Computed values

[vdW-DF-cx] In5Ga3As3Sb5 (Cm, #8), neutral As vacancy defect (site 3 of 3), pure-element reservoirs, 32-atom supercell (remark: doubtful: it includes the strain energy of another functional's geometry): formation energy = 1.87 eV
[SOGGA] Ba3MnSn2O9 (P-3m1, #164), neutral Sn vacancy defect, pure-element reservoirs, 30-atom supercell (remark: doubtful: it includes the strain energy of another functional's geometry): formation energy = 8.01 eV
[optB86b-vdW] Pt4S3Se4Te (Cm, #8), neutral Se vacancy defect (site 1 of 4), pure-element reservoirs, 24-atom supercell (remark: doubtful: it includes the strain energy of another functional's geometry): formation energy = 1.40 eV
[r2SCAN meta-GGA] Be2CdZn2Se5 (R3m, #160), neutral native Se interstitial, pure-element reservoirs, 40-atom supercell: formation energy = 1.94 eV
[DFT (PBEsol)] Mg2RhIn3 (Pmma, #51), neutral antisite Mg on the Rh sublattice, pure-element reservoirs, 24-atom supercell (remark: doubtful): formation energy = 2.04 eV
[r2SCAN meta-GGA] Co3CuAl2 (P4mm), neutral Cu vacancy, 24-atom cell, from the pure elements (remark: doubtful: it includes the strain energy of another functional's geometry): formation energy = 1.04 eV
[r2SCAN+rVV10] MnRu2As (P4/mmm, #123), neutral antisite As on the Ru sublattice, pure-element reservoirs, 32-atom supercell (remark: doubtful: it includes the strain energy of another functional's geometry): formation energy = 2.15 eV
[PET-OMat-S (machine-learned potential)] Y5ScPt6 (C2/m, #12), neutral Y vacancy defect (next to 8 Pt, 2 Sc and 4 Y), pure-element reservoirs, 24-atom supercell: formation energy = 2.06 eV
[GAM] MgCu5Ga2 (P4/mmm, #123), neutral O at an interstitial site, pure-element reservoirs, 32-atom supercell (remark: doubtful: it includes the strain energy of another functional's geometry): formation energy = 0.66 eV
[DFT (PBEsol)] Ag9In2Ga (P4/mmm, #123), neutral Ag vacancy defect (site 4 of 4), pure-element reservoirs, 24-atom supercell: formation energy = 0.70 eV
[DFT-LDA] CdZnO2 (Cmmm), neutral F interstitial, 32-atom cell, from the pure elements (remark: doubtful: it includes the strain energy of another functional's geometry): formation energy = -1.59 eV
[DFT (PBEsol)] Hf2TiNi4Ge4 (Immm, #71), neutral antisite Ti on the Ni sublattice, pure-element reservoirs, 33-atom supercell: formation energy = 1.61 eV
[SevenNet-l3i5 (machine-learned potential)] Cu3AsSe4 (Pmn21), neutral Cu vacancy (site 1 of 2), 32-atom cell, from the pure elements: formation energy = 0.52 eV
[HSE06 hybrid DFT] Pd3Cu5 (Cmmm), neutral O interstitial, 32-atom cell, Pd-rich (remark: doubtful: it includes the strain energy of another functional's geometry): formation energy = 0.85 eV
[r2SCAN meta-GGA] SrZn3Ga2 (P6/mmm, #191), neutral antisite Zn on the Ga sublattice, pure-element reservoirs, 36-atom supercell: formation energy = -0.09 eV
[revTPSS] ordered In0.625Ga0.375Te (I4/mmm, #139), neutral Te vacancy defect (next to 1 Ga and 5 In), pure-element reservoirs, 32-atom supercell (remark: doubtful: it includes the strain energy of another functional's geometry): formation energy = 1.64 eV
[r2SCAN+D4] La4GaSb (C2/c, #15), neutral Ga vacancy defect, pure-element reservoirs, 24-atom supercell: formation energy = 2.30 eV
[r2SCAN meta-GGA] Zr2Ge3SiN8 (Imm2), neutral N vacancy (next to 3 Ge), 28-atom cell, from the pure elements: formation energy = 1.55 eV
[DFT (PBEsol)] Sc4BiSe3 (Pmmm, #47), neutral native Se interstitial, pure-element reservoirs, 32-atom supercell: formation energy = 1.68 eV
[PET-MAD-S 1.6 (machine-learned potential)] RuPdSi4 (R-3m), neutral Ru vacancy, 24-atom cell, from the pure elements: formation energy = 2.13 eV
[HSE06 hybrid DFT] LaScGa2 (Fm-3m, #225), neutral H at an interstitial site, pure-element reservoirs, 32-atom supercell (remark: doubtful: it includes the strain energy of another functional's geometry): formation energy = 0.19 eV
[r2SCAN+rVV10] Tl5Te2Br (I4/mcm, #140), neutral Tl vacancy defect (12-fold site), pure-element reservoirs, 32-atom supercell (remark: doubtful: a label or description may not fit the structure that was computed): formation energy = 1.09 eV
[r2SCAN+D4] LiZn2GaSe4 (I-42m, #121), neutral antisite Ga on the Zn sublattice, pure-element reservoirs, 40-atom supercell (remark: doubtful: it includes the strain energy of another functional's geometry): formation energy = 1.58 eV
[PET-OMat-S (machine-learned potential)] Ti4SbN2S (P-6m2, #187), neutral N vacancy defect, pure-element reservoirs, 32-atom supercell: formation energy = 3.67 eV